formula & symmetry & system & method & remark & result \\
\hline
Ta & No. 229 & randomly distributed O interstitials, concentration of 3.0 per 100 host sites & PBEsol & - & RMS atomic displacement from lattice sites 0.11 Å; largest principal strain against the perfect crystal at equal volume (in any cell, uncertain by up to 2 points) 0.5 %; average CN (interstitial–Ta) 6 \\
W$_{5}$Si$_{3}$ & No. 140 & anti-site disordering, long-range order parameter S = 0.76, with 1 fully ordered and 0 fully disordered & PBEsol & - & RMS atomic displacement from lattice sites 0.19 Å; largest principal strain against the perfect crystal at equal volume (in any cell, uncertain by up to 2 points) 1.1 % \\
TiSi$_{2}$ & No. 70 & randomly located silicon vacancy defects (V_Si), 11.9 defects per 100 lattice sites, i.e. 18% of the Si sublattice & PBEsol & the lattice partly rebuilt itself on relaxing; a cell changed shape, which a film might not allow; not fully relaxed & RMS atomic displacement from lattice sites 0.64 Å; largest principal strain against the perfect crystal at equal volume (in any cell, uncertain by up to 2 points) 6.9 % \\
ScSi & No. 63 & randomly located silicon vacancy defects (V_Si), 6.2 defects per 100 lattice sites, i.e. 12% of the Si sublattice & PBEsol & - & RMS atomic displacement from lattice sites 0.05 Å; largest principal strain against the perfect crystal at equal volume (in any cell, uncertain by up to 2 points) 1.2 % \\